PBE gives a freestanding sheet of AgGaSeTe (remark: doubtful) a work function of 4.80 eV.
PW91 predicts that thallium bismuth telluride in R-3m has an energy of formation of -0.33 eV/atom.
r²SCAN predicts that Ca2OF2 in Cmmm (at 3 GPa) has a lattice constant a of 3.563 Å, a lattice constant b of 12.86 Å, a lattice constant c of 2.993 Å, a density of 3.249 g/cm³, a mean distance to the nearest neighbour of 2.286 Å and a shortest distance from Ca to its first shell of neighbours of 2.192 Å.
PBEsol predicts that CoWP in Pnma ((001)-plane biaxial strain: -2.4%) has a density of states within about 0.4 eV of the Fermi level of 0.662 states/eV per atom.
LDA gives Ni5Al3 in Cmmm ((001)-plane biaxial strain: -3%) (remark: doubtful: the k-mesh, or the interpolation on it, may be too coarse) a density of states within about 0.2 eV of the Fermi level of 0.470 states/eV per atom.
SevenNet-0 (machine-learned potential) gives TiWSi in P-62m an energy of formation of -0.58 eV/atom.
PBE gives Ga2AlP2As in P3m1 a bulk modulus of 73 GPa.
PBE gives GeBi2S2Te2 in I-4m2 (at 2 gigapascals) a calculated band gap of 0.00 eV.
PBE+D3(BJ) gives NbWSe3Te in P3m1 a volume of 21.5 Å³/atom.
LAK gives ordered Hf0.5Zr0.5GeO4 in I-4 ((001)-plane biaxial strain: -4.5%) a calculated band gap of 5.16 eV.
PBE+D3 predicts that Mg4CBr4 in I4/mmm (at 3 GPa) (remark: doubtful) has a hole mass (harmonic mean over directions) of 0.447 m_e.
MS2 gives Fe3Co3Si2 in R3m a density of states within about 0.2 eV of the Fermi level of 0.215 states/eV per atom, a spin polarisation near the Fermi level of 73.07 % and a largest spin moment on one atom of 2.852 μB.
PBE predicts that GeZr2NbO8 in P-4m2 has a calculated band gap of 0.00 eV.
MACE-MPA-0 (machine-learned potential) predicts that ordered LiTa0.5Nb0.5O3 in C2/m has an energy of formation of -2.71 eV/atom.
PBE predicts that ordered Ga1.5Al1.5N2As in Cm has a volume of 14.6 Å³/atom.
AM05 predicts that R8 germanium has a density of states within about 0.2 eV of the Fermi level of 0.128 states/eV per atom.
PBEsol gives Fe3Co3Zn2C2 in P4mm (+1% biaxial strain in the (001) plane) a volume of 10.3 Å³/atom.
r²SCAN gives PbHg2SeTe2 in Imm2 a calculated band gap of 0.59 eV.
r²SCAN gives ordered Ge0.2Si0.8C in R3m (at 0.5 gigapascals) a density of states within about 0.2 eV of the Fermi level of 0.156 states/eV per atom.
MACE-MPA-0 (machine-learned potential) gives Sc2YAlO6 in R3 a lowest optical phonon at the zone centre (negative if imaginary) of 161.5 cm⁻¹.
PBE+D3(BJ) gives ordered PbBr0.5I1.5 in P3m1 a bulk modulus of 14 GPa.
PBEsol gives Sc2GaN3 in I4/mmm a shear modulus (Hill average) of 144.6 GPa, a Young's modulus (Hill average) of 352.8 GPa, an elastic constant C11 of 418.0 GPa, an elastic constant C12 of 69.51 GPa and an elastic constant C13 of 137.3 GPa.
PET-OMat-S (machine-learned potential) predicts that ordered PbSnTe0.5S0.5Se in P4/mmm ((100)-plane biaxial strain: +0.75%) has a volume of 29.9 Å³/atom.
PBEsol gives rubidium cadmium chloride in P63mc a mean electron mass of 0.39 m_e.